Simulation summary

DD-PBE0 on HSE06 geometries run on monoclinic HfO2 in P21/c, complex formed by substitutional Lu on the Hf site and substitutional Nb on the Hf site (LuHf–NbHf), charge +1, spin 1/2, about C1 symmetry, nucleus: O with 1 Nb at 1.89 Å, 1 Hf at 2.21 Å and 1 Lu at 2.21 Å, 2.85 Å from the atom with the most spin finished: isotropic hyperfine interaction with the oxygen-17 nucleus = -4.96 MHz, electron–nuclear dipolar coupling constant T for ¹⁷O (A∥ = A_iso + 2T) = -4.38 MHz, ¹⁷O quadrupolar coupling constant CQ = -0.84 MHz, net spin within the atom's Voronoi cell = 0.024 electrons
PBEsol on HSE06 geometries run on HfZrO4 in Pc, Al on Hf's site next to interstitial H, polar orthorhombic phase, Hf and Zr in alternate (001) planes, charge -1, spin 1/2, about C1 symmetry, nucleus: O with 2 Hf at 2.03 to 2.16 Å and 1 Zr at 2.12 Å, 3.52 Å from the atom with the most spin (remark: this charge is never the stable one) finished: isotropic hyperfine interaction with the oxygen-17 nucleus = -16.1 MHz, electron–nuclear dipolar coupling constant T for ¹⁷O (A∥ = A_iso + 2T) = -2.51 MHz, ¹⁷O quadrupolar coupling constant CQ = 1.40 MHz, net spin within the atom's Voronoi cell = 0.043 electrons
DD-PBE0 on HSE06 geometries run on baddeleyite (ZrO2), complex formed by substitutional Cl on the O site and substitutional Sc on the Zr site (ClO–ScZr), charge +1, spin 1/2, on the O site with 3 Zr at a mean 2.09 Å, about C1 symmetry, nucleus: O with 2 Zr at 2.18 to 2.26 Å, 1 Sc at 2.30 Å and 1 Cl at 2.40 Å, with the most spin (remark: this charge is never the stable one) finished: isotropic hyperfine interaction with the oxygen-17 nucleus = -44.9 MHz, electron–nuclear dipolar coupling constant T for ¹⁷O (A∥ = A_iso + 2T) = -118 MHz, ¹⁷O quadrupolar coupling constant CQ = -13.2 MHz, net spin within the atom's Voronoi cell = 0.774 electrons
r2SCAN on HSE06 geometries run on corundum (Al2O3), complex formed by substitutional C on the O site and substitutional Si on the Al site (CO–SiAl), charge +2, spin 1/2, about C1 symmetry, nucleus: O with 4 Al at 1.86 to 2.12 Å, 2.53 Å from the atom with the most spin (remark: in a test radical the isotropic part was over 25% off the all-electron value) finished: isotropic hyperfine interaction with the oxygen-17 nucleus = -26.4 MHz, electron–nuclear dipolar coupling constant T for ¹⁷O (A∥ = A_iso + 2T) = -9.29 MHz